First-principles data

Q: What does GGA-PBEsol give for CsRbHOI (Cm) (remark: doubtful: the cells may differ in a second way, such as a distortion that only some of them made, so their differences needn't come from the stated change)?
A: The static dielectric constant is 14.2.

Task: estimate the GGA-PBEsol result for Cu2SiS3 (Cmc2_1).
Answer: static dielectric constant 10.8

Task: estimate the r²SCAN result for CsNa2InCl6 (R3).
Answer: static dielectric constant 7.0

Q: What does r²SCAN give for K2MgSnS4 (I-42m) (lattice fixed to that of K2MgGeS4)?
A: The static dielectric constant is 7.3.

Task: estimate the GGA-PBEsol result for Mg2Ge2As3P (C2) (remark: doubtful).
Answer: static dielectric constant 13.8

Task: estimate the GGA-PBEsol result for Ba4SiGeS4Se4 (Pm) (+1.5% strain applied along the [010] axis).
Answer: static dielectric constant 13.2

When K2O (Fm-3m) is measured, the static permittivity is 16 (at 450 MHz).
Task: estimate the GGA-PBEsol result for K2O (P4_2/mnm) (remark: doubtful).
Answer: static dielectric constant 11.1

Q: What does r²SCAN give for CsRbScInO4 (P2/m)?
A: The static dielectric constant is 18.4.